kesterite-type Cu2ZnSnS4, substitutional I on the S site, 1 in 16; r2SCAN+D3(BJ); ΔE_sub 1.44 eV
Sc4Ge2O [I4/mmm, tetragonal], substitutional Bi on the Ge site, 1 in 10; r2SCAN; ΔE_sub 0.50 eV
Ca3Ru4Ge4 [I-43m, cubic], substitutional Ga on the Ge site, 1 in 12; r2SCAN+SOC (remark: doubtful: it includes the strain energy of another functional's geometry); ΔE_sub 0.52 eV
RhNiP [P4/nmm], Cu substituting for Ni, 1 in 8; HSE06 (remark: doubtful); ΔE_sub 1.25 eV
Pt11Al5 [P2/m, monoclinic], substitutional Pd on the Pt site (site 1 of 7), 1 in 22; r2SCAN; ΔE_sub 0.10 eV
L10 NbIr, substitutional Cd on the Nb site, 1 in 16; r2SCAN+SOC; ΔE_sub 1.60 eV
4Ha-TaSe2, substitutional Pd on the Ta site (site 1 of 3), 1 in 16; MACE-MPA-0 (machine-learned potential) (remark: doubtful: it includes the strain energy of another functional's geometry); ΔE_sub 2.35 eV
YMnGeO5 [P-1, triclinic], substitutional In on the Ge site, 1 in 4; r2SCAN; ΔE_sub 1.67 eV
Y4Zr3O12 [P-1], P substituting for O (site 1 of 6), 1 in 24; r2SCAN; ΔE_sub 7.07 eV
Ca2IrSn8 [P4/mmm, tetragonal], substitutional Sr on the Ca site, 1 in 8; optB88-vdW (remark: doubtful: it includes the strain energy of another functional's geometry); ΔE_sub -0.20 eV
VRh2Ga [P4/mmm], Cu substituting for Rh, 1 in 16; PBEsol; ΔE_sub 1.12 eV
Cd5Zn2Se7 [R3m, rhombohedral], substitutional Te on the Se site (site 3 of 7), 1 in 21; r2SCAN+rVV10 (remark: doubtful: it includes the strain energy of another functional's geometry); ΔE_sub 0.37 eV
pyrite PtN2, substitutional Ta on the Pt site, 1 in 8; SCAN (remark: doubtful: it includes the strain energy of another functional's geometry); ΔE_sub 0.05 eV
Al4As3Sb [Amm2, orthorhombic], substitutional Sn on the Sb site, 1 in 4; PBEsol (remark: doubtful); ΔE_sub 1.10 eV
ZnSnAsSb [I212121, orthorhombic], substitutional Al on the Sn site, 1 in 8; AM05 (remark: doubtful: it includes the strain energy of another functional's geometry); ΔE_sub -0.16 eV
Ba2Al7Ge [P-4m2, tetragonal], substitutional Si on the Al site (site 3 of 5), 1 in 28; HSE06; ΔE_sub 0.02 eV